## AuCuCs2Br6 in I4/mmm, No. 139
r2SCAN results
CBM effective mass: 0.33 mₑ

## GaScY (100) in Pnma, No. 62, 7.6 Å slab
r2SCAN results
surface energy: 1.37 J/m^2

## Pt2SSe3, sheet
HSE06 results
remark: doubtful
ionization potential (IP): 6.41 eV

## NiCu3Al3 in R3m, (11-20) surface, 5.4 Å film
SevenNet-0 (machine-learned potential) results
surface energy: 1.26 J/m^2

## RhWNb6 (100) in I4/mmm, No. 139, 11.4 Å slab
r²SCAN+SOC results
remark: doubtful: it includes the strain energy of another functional's geometry
surface energy: 2.51 J/m^2

## GaPdY2 in P4/mmm, No. 123
PET-OMat-S (machine-learned potential) results
remark: without LO-TO splitting
highest optical phonon frequency at Γ: 165 cm^-1

## Ti5O2, thin (001)-oriented layer, t ≈ 8 Å, outermost Ti atoms replaced with V
PBEsol results
electron work function: 3.32 eV

## Cu2Rh5Mn in I4/mmm, No. 139
r2SCAN results
remark: doubtful
atomic volume: 13.2 Å³/atom

## MoV8 in I4/mmm, No. 139
HISS results
computed bandgap: 0.00 eV

## Cu2TlCsCl4 in I222, No. 23
PBEsol results
computed bandgap: 2.78 eV

## TaCuGe in Pnma, (001) surface, 7.4 Å film
PET-OMAD-S (machine-learned potential) results
surface energy: 2.02 J/m^2

## CrCsSe2 (11-20) in R-3m, No. 166, 9.6 Å slab
r2SCAN results
surface energy: 0.39 J/m^2

## ordered K0.5Na0.5C in Pnma, No. 62, Cs-on-K substitution, 1/8 substitution
PBEsol results
substitutional energy: 0.27 eV

## Cr2Sc2CSi2 (100) in C2/m, No. 12, 4.2 Å slab
HSE12s results
magnetization M: 1.27 μB/atom

## ordered Cd0.5Zn0.5Te in P1, No. 1, Li-on-Zn substitution (site 1 of 3), 1/6 substitution
PBEsol results
substitutional energy: -0.15 eV

## Ni3CoPd2Ir2Si4 in Fmm2, No. 42
PBEsol results
atomic volume: 12.2 Å³/atom

## Mg4GaPb in P4/mmm
r2SCAN results
atomic volume: 24.4 Å³/atom

## MnCa2Br6, neutral Br-site vacancy (next to 3 Ca) in a sheet, supercell of 27 atoms
r²SCAN+rVV10 results
remark: doubtful
electron affinity χ: 3.12 eV

## wurtzite ZnS in P63mc, Nb substituting for Zn, 1 in 18
HSE06 results
computed largest Eg near the Fermi energy: 1.501 eV
computed electronic gap between occupied and empty levels: 0.365 eV
net spin magnetic moment per cell: 3 μB
largest on-site spin moment: 1.904 μB
experimental value: undoped ZnS (2H, P63mc): band gap 3.91 eV (2 K, gap at Gamma)

## WZrMn2O8 (100) in Cmmm, No. 65, 9.7 Å slab
PBEsol results
remark: not the ground state
magnetization M: 0.67 μB/atom

## HgSr2AsSb (100) in Cmc2_1, No. 36, 9.2 Å slab
optB86b-vdW results
remark: doubtful: it includes the strain energy of another functional's geometry
surface energy: 0.77 J/m^2

## Zn4CoHf5 in P4/mmm, No. 123
r2SCAN results
heat of formation: -0.23 eV per atom

## NiMoTi2 in P4/mmm, No. 123
optB88-vdW results
average DOS within approximately ±0.2 eV of the Fermi level: 0.930 states/eV per atom

## strontium zinc oxide (SrZnO2) in P3_121, No. 152, (10-10)-oriented surface, 6.5 Å slab
r²SCAN+D3(BJ) results
electron affinity χ: 1.97 eV